Simulation summary

an added Ni atom in a-La₂Hf₂O₇ (in the -1 charge state, mean over the most stable site of each cell) was studied in DFT-r2SCAN (remark: this method missed its lab check; a learned potential made the glass), where its shortest Ni–X distance (X = any atom) equals 1.94 angstrom. Within DFT-r2SCAN, interstitial Ni at the Ga core of the Frank partial of vacancy type in GaAs (F-43m) (Burgers vector 1/3⟨111⟩, line along ⟨110⟩, fault plane (111), lowest core structure found, one defect per 16.0 Å of line) is found to have a nearest-neighbor distance of Ni at the dislocation core, charge state +1 of 2.35 angstrom, a Löwdin atomic charge of Ni at the dislocation core (defect charge state +1) of 0.60 e, a m_Hirshfeld(Ni) at the dislocation core, q = +1 of 0.39 Bohr magnetons, a distance of the lowest-energy site from the dislocation core centre, charge state +1 of 1.7 angstrom and a ΔV/V (Voronoi) of its most favorable site in the clean core (q = +1) of 1.8 %.